Q: What does optPBE-vdW give for Cd2Hg5S4Se3 (space group R3m) (remark: doubtful: it includes the strain energy of another functional's geometry)?
A: The formation energy is -0.27 eV per atom.

Q: What does MS0 give for ZrS (space group P-62m)?
A: The formation energy is -1.46 eV per atom.

Q: What does HSE06 give for γ-MoC?
A: The formation energy is -0.18 eV per atom.
In experiments on MoC (P-6m2), the formation enthalpy is -8.4 kJ/mol, or -0.0435 eV/atom (simple hexagonal, 298 K).

Task: estimate the PBEsol result for NdHgPO (space group R-3m).
Answer: formation energy -1.61 eV per atom

Q: What does HSE06 give for MgHgZn2Te4 (space group Ama2)?
A: The formation energy is -0.62 eV per atom.

Task: estimate the SevenNet-l3i5 (machine-learned potential) result for Nb5Cu (space group P4/mmm).
Answer: formation energy 0.03 eV per atom

Task: estimate the r2SCAN result for La4CoBi2 (space group Cmmm).
Answer: formation energy -0.73 eV per atom

Task: estimate the PBEsol result for HgIn4Sb4Se (space group R3m).
Answer: formation energy -0.11 eV per atom

Task: estimate the HSE06 result for HfAu4Zn (space group F-43m) (remark: doubtful: it includes the strain energy of another functional's geometry).
Answer: formation energy -0.02 eV per atom

Q: What does HSE06 give for Cd2Zn3S3Te2 (space group R3m)?
A: The formation energy is -0.72 eV per atom.

Q: What does N12 give for SrPtTeO6 (space group P312)?
A: The formation energy is -1.43 eV per atom.

Q: What does HSE06 give for Y3Fe2Au (space group P4/mmm) (remark: doubtful)?
A: The formation energy is -0.26 eV per atom.